Computed values

According to r2SCAN+U, PuAm2O6 (P-3m1) has a total magnetic moment per atom of 1.56 μB/atom.
According to r2SCAN, Ca2 O6 Rh1 Ru1 (No. 14) has a Bader partial charge averaged over Ca sites of 1.60 e, a Bader partial charge averaged over Rh sites of 1.45 e, a Bader partial charge averaged over Ru sites of 2.02 e and a Bader partial charge averaged over O sites of -1.11 e.
According to r2SCAN, Ca2MgPd3Sn4 (P-4m2) has a compression modulus of 73 GPa.
According to r2SCAN, SrAgSn2 (Cmcm) has a volume of 27.9 Å³ per atom.